Calculated properties

With r²SCAN0, we obtain for triclinic Re₂Rb₄O₉ [P1] a high-frequency dielectric constant of 2.48, a frequency of the lowest Γ-point optical mode of 39 1/cm and a maximum phonon frequency ω_max at Γ (with NAC) of 979 1/cm. Calculations on tetragonal RuSr₄Si [P4/nmm] (wavelength: 633, thickness: 10) with DFT (PBEsol) yield a minimum ħω_p over polarizations of 1.07 eV, a middle principal plasma frequency normalised by the highest of 1, an optical reflectance for 633 nm light of 57 %, a plasmonic figure of merit −ε′/ε″ at 633 nm of 0.66, a L* value of 78 and a CIELAB red–green component of 1. With the Bethe-Salpeter equation (on r²SCAN's bands), we obtain for CsI2Cl [P63/mmc] an Eb^BSE (lowest singlet exciton) of 0.771 eV, an E(S1) − E(T1) of 426.3 meV, an oscillator strength of the first bright exciton along its strongest polarization direction of 48.6 per nm³, a total oscillator strength f_tot of the first bright exciton of 16.21 per nm³, an energy of the first non-dark singlet exciton relative to the lowest singlet of 174 meV and an energy offset ΔE of the lowest optically bright exciton from the lowest singlet state of 189 meV. With r²SCAN+rVV10, we obtain for HgSiN [P-3m1] an unscreened plasma frequency along a of 5.59 eV, an intraband plasma frequency for b-axis polarisation of 5.59 eV, a plasma frequency along the c axis of 1.01 eV and a largest principal value of the plasma frequency tensor of 5.59 eV. With r2SCAN meta-GGA, we obtain for rhombohedral Sn₅Sb₂ [R3̄m] a transport spin polarisation Pt (negative for minority spin) of 0.00 %, a minimum directional plasma frequency of 6.28 eV, a largest principal value of the plasma frequency tensor of 9.77 eV, a ρλ figure of merit of 8.8 10⁻¹⁶ Ω m², a ρλ along the best axis of 7.2 10⁻¹⁶ Ω m² and a resistivity–mean free path product along the least favorable axis of 16.1 10⁻¹⁶ Ω m². Calculations on monoclinic Sn₄GaFe₂CoZn₄N₁₂ [C2] with r2SCAN meta-GGA yield an atomic volume of 13 Å3/atom. With HSE06 hybrid DFT, we obtain for monoclinic AlNOF₄ [Pc] a calculated bandgap of 4.5 eV. With r2SCAN meta-GGA, we obtain for orthorhombic ScYSi₂O₄N₂ [Pbca] a formation energy per atom of -2.8 eV/atom. Calculations on tetragonal Ag₅CuCa [I4̄m2] with DFT (PBEsol) yield a formation energy per atom of -0.1 eV/atom. With r2SCAN meta-GGA, we obtain for KBa3Sn5SbO16 [P21/m] a bulk modulus K of 89 GPa. With r2SCAN meta-GGA, we obtain for the (011̄1) facet of trigonal V₂Be₂ZnO₈ [P3̄] an E_surf of 0.5 J m-2. Calculations on cubic In₂BaCsP₃O₁₂ [P2₁3] (temperature: 300) with Boltzmann equation in PET-MAD, on a structure that the potential relaxed and DFT didn't yield a ratio of coherences' conductivity κC to total lattice thermal conductivity at 300 K (Boltzmann equation, machine-learned force field) of 53.16 %, a four-phonon scattering rate normalized to the total rate for heat-carrying phonons at 300 K (BTE with MLP force constants) of 18.0 %, a phonon MFP at 50% of cumulative κL at 300 K from the Boltzmann transport equation with an MLIP of 21.0 nm, a lattice thermal conductivity κa at 300 K (Boltzmann transport, ML potential) of 0.93 W/mK, a lattice thermal conductivity along the b axis at 300 K from the Boltzmann transport equation with a machine-learning potential of 0.93 W/mK and a c-axis phonon thermal conductivity κph at T = 300 K (Boltzmann transport equation, MLFF) of 0.93 W/mK.